Compound, Space group, Functional, Maximum polar-mode LO frequency ω_LO [cm⁻¹]
Ni2O7PV, Cm, r2SCAN+U and HSE06, 1189
BaKPSe4, Pnma, r2SCAN and r2SCAN+rVV10, 460
B2MgO6Sr2, C2/m, r²SCAN, 1388
AuLiS, Fddd, r²SCAN, 375
HfFeIrAl, F-43m, r²SCAN, 321
orthorhombic ClNaO4, Cmcm, r²SCAN, 1207
scheelite LuNbO4, -, r²SCAN, 826
Nb3Sb(PO4)6, R3, r²SCAN, 1235